DFT results

[r2SCAN+rVV10] VWSb (space group I4/mmm, No. 139): ΔEf = 0.0 eV atom⁻¹
[r2SCAN+rVV10] CsNd2Ag3Te5 (space group Cmcm): ΔEf = -1.1 eV atom⁻¹
[r2SCAN+rVV10] NaLiPbCl4 (space group Imma): ΔEf = -1.8 eV atom⁻¹
[r2SCAN+rVV10] PbBiO2(NO3) (space group Cm, No. 8): ΔEf = -1.0 eV atom⁻¹
[DFT-r2SCAN] Sc6BiSb2Se3 (space group C2/m): ΔEf = -1.4 eV atom⁻¹
[DFT-r2SCAN] Ag3Zn2Ga4 (space group P3m1, No. 156): ΔEf = 0.1 eV atom⁻¹
[r2SCAN+rVV10] Na3Y3PuSe8 (space group R-3m, No. 166): ΔEf = -1.9 eV atom⁻¹
[DFT-r2SCAN] Zr6Fe2N (space group P21/c, No. 14): ΔEf = -0.4 eV atom⁻¹